DFT results

formula	space group	system	method	result
Zr2Si	P-62m	(10-11) surface plane	r²SCAN	specific surface energy 2.08 J m-2
Cu2In2Te3S	C2	interstitial N	r2SCAN+rVV10, against HSE06's band edges	acceptor ionisation energy (EA − EV) 0.90 eV; min(ET − EV, EC − ET) for the deepest defect level 0.09 eV
PrBi7Ti6O24	P1	(010) surface	r²SCAN	specific surface energy 1.08 J m-2
spinel CdRh2O4	-	(311) surface plane	r²SCAN	specific surface energy 1.71 J m-2
Hf5Ga3	P63/mcm	-	r2SCAN+rVV10	calculated density 11.85 g/cm3; energy above the convex hull of competing phases -11 meV atom⁻¹; cohesive energy Ec 5.84 eV atom⁻¹; electronic density of states at the Fermi level N(EF) 0.67 per eV per atom
CuGa5Se8	C2	-	r²SCAN	E_f -0.67 eV atom⁻¹
BaPtP	P213	(110) surface plane	RPBE	DFT (RPBE) adsorption energy for O* -0.49 eV; DFT (RPBE) adsorption energy for C* 3.02 eV; difference in energy of adsorption (C minus O) at the GGA-RPBE level 3.512 eV
In3AlP4	P-43m	-	HSEsol	net magnetization 0.00 Bohr magnetons per atom